DFT-HSE06 predicts that a neutral Cu-on-Fe antisite in TiFeCuAl [F-43m] (32-atom cell, from the pure elements) (remark: doubtful: it includes the strain energy of another functional's geometry) has a ΔEf of -1.45 eV.

DFT-r2SCAN predicts that zinc on the nickel site in C15 ScNi2 (with 25% zinc) has a N(E) within ~0.4 eV of EF of 0.638 states/eV per atom.

rVV10 predicts that an isolated sheet of Hf1 Pt1 Se8 Sn2 [Cm] (2 layers thick) has an EA of 5.30 eV.

DFT-PBEsol predicts that the (010) surface of TlFeBr3 [Pnma] (3.8 Å film) has an average nearest-neighbor distance of 2.542 angstrom, a vertical distance between the film's topmost and bottommost nuclei of 3.047 angstrom and a shortest interatomic contact of 2.395 angstrom.

DFT-PBEsol gives the neutral tin self-interstitial in Pb3 S4 Sn1 [R-3m] (32 atoms per supercell, pure elements as reference) a ΔEf of 2.73 eV.

MS1 gives a (101)-oriented Al4 Ge1 Pt1 surface [P4/mmm] (10.3 Å thin film) (remark: doubtful) a WF of 3.91 eV.

HISS gives half-Heusler NbCoGe a CBM effective mass of 1.07 mₑ.

rMS-RPBEl predicts that phosphorus on the selenium site (5-fold site) in Ca1 Se4 Y2 [P2/m] (1-in-16 replacement) (remark: doubtful: it includes the strain energy of another functional's geometry) has a substitution energy of 2.48 eV.

N12 gives a (101)-oriented Co4 Fe1 Ga5 surface [P4/mmm] (11.1 Å thin film) a WF of 3.86 eV.

MS1 predicts that Ir1 V5 [Cmmm] has a N(E) within ~0.2 eV of EF of 0.740 states/eV per atom.

MACE-MPA-0 (machine-learned potential) predicts that Ga3 In2 Ni1 Y3 [P-62m] has a minimum optical phonon frequency ω_min at the Γ point (imaginary modes negative) of 69.28 cm-1.

DFT-PBEsol gives copper on the magnesium site (10-fold site) in Mg5 Pt1 Y1 [Cmcm] (1-in-30 replacement) a substitution energy of 0.41 eV.